Compound, Symmetry, Case, Functional, Remark, top zone-centre optical mode [1/cm]
tetragonal ordered ZrIn0.5Al0.5, P4/mmm, "(100) biaxial strain, ε = -1%", LDA, without LO-TO splitting, 322
monoclinic Cd2MgSe6Zn3, Cm, -, PBEsol, without LO-TO splitting, 299